Simulation summary

Task: estimate the r²SCAN result for ordered CaSi₀.₂₅Ge₀.₇₅ (Cm).
Answer: average distance from the Ca site to its 15 nearest neighbors 3.502 Å